Compound  Symmetry  Case  Functional  Remark  Result
GaCdCuS$_{3}$  No. 8  missing Cu atom  DD-RSH-CAM  further charges may be stable  (0/-) level relative to the valence band maximum 0.82 eV; (0/-) level's depth below the conduction band minimum 1.18 eV
melt-quenched amorphous Al–Hf–O (25 at.% Al, 12.5 at.% Hf and 62.5 at.% O)  -  Cr at the Al position, mean across sites  HSE06  this method failed its lab check; a learned potential made the glass  (3+/+) level relative to the valence band maximum 0.79 eV; (3+/+) level's depth below the conduction band minimum 4.94 eV
wurtzite-stannite copper cadmium tin sulphide  -  H interstitial  HSE06  further charges may be stable  (+/-) level relative to the valence band maximum 1.02 eV; (+/-) level's depth below the conduction band minimum 0.11 eV
SrAl2O4  P63  Cr on Al's site, site 6c at 0.02 0.34 0.31  r2SCAN with HSE06 band edges  -  (3+/2+) level relative to the valence band maximum 0.45 eV
VNaO$_{2}$F$_{2}$  No. 4  Si at the vanadium position  r2SCAN with HSE06 band edges  -  (2+/+) level relative to the valence band maximum 1.55 eV; (2+/+) level's depth below the conduction band minimum 2.31 eV
CdSO₄·H₂O  P2₁/c, no. 14  vacant H site, crystallographic site 4e, x/a = 0.43, y/b = 0.07, z/c = 0.3  HSE06  -  (+/0) level relative to the valence band maximum 1.17 eV; (+/0) level's depth below the conduction band minimum 4.46 eV; (0/-) level relative to the valence band maximum 1.58 eV; (0/-) level's depth below the conduction band minimum 4.04 eV
WSc$_{6}$O$_{12}$  No. 148  W antisite on the Sc site  r2SCAN with HSE06 band edges  -  (3+/2+) level relative to the valence band maximum 3.48 eV; (3+/2+) level's depth below the conduction band minimum 1.18 eV; (2+/+) level relative to the valence band maximum 3.62 eV; (2+/+) level's depth below the conduction band minimum 1.04 eV; (+/0) level relative to the valence band maximum 4.19 eV; (+/0) level's depth below the conduction band minimum 0.47 eV
AlInN$_{2}$  No. 26  Mn at the In position  r2SCAN with HSE06 band edges  -  (+/0) level relative to the valence band maximum 1.24 eV; (+/0) level's depth below the conduction band minimum 1.26 eV; (0/-) level relative to the valence band maximum 2.05 eV; (0/-) level's depth below the conduction band minimum 0.46 eV